Calculated properties

The reaction Ru(chd)(CO)3 → Ru(chd)(CO)2* + CO (Ru(chd)(CO)3 = tricarbonyl(1,3-cyclohexadiene)ruthenium) at a full inhibitor layer of bis(dimethylamino)dimethylsilane (bound by SiMe2(NMe2)2 + H* → SiC4H12N* + C2H7N; 2.1 per nm²), less one molecule per cell, on OH-terminated amorphous SiO2 (4.1 OH nm⁻²) (in-plane cell area 1.45 nm²) was studied in rev-vdW-DF2//r2SCAN+rVV10 (remark: not checked against measurements; one patch of a glass that a learned potential made; the reference layer relaxed to a lower form; the slab has a lower form), where its ΔE‡ relative to the separated reactants equals 1.02 eV, its activation barrier from the adsorbed state equals 1.65 eV, its transition-state destabilization by the inhibitor (positive if raised), inhibited minus uninhibited surface at their respective best sites equals 0.03 eV, its reaction energy before product desorption, relative to the separated reactants equals 0.82 eV and its reaction energy to the fully separated products, referenced to the separated reactants equals 1.05 eV.